Simulation summary

The recoil ejection of SiF from the surface of Si0.5Ge0.5(100)-(2×1), with one H on each dimer atom, then modified (H replaced by F: 3.3 per nm²) (COM kick to SiF along the outward normal, E_recoil = 7.502 eV, 3 Si-Ge bonds to slab, group's Si at depth 1.52 Å from topmost atom, A_cell = 1.22 nm², T = 0 K, one run) was studied in r2SCAN molecular dynamics, where its change in SiF height from 0 to 107.8 fs equals 3.51 Å, its change in SiF height from 0 to 134.8 fs equals 4.01 Å and its change in SiF height from 0 to 166.3 fs equals 4.51 Å.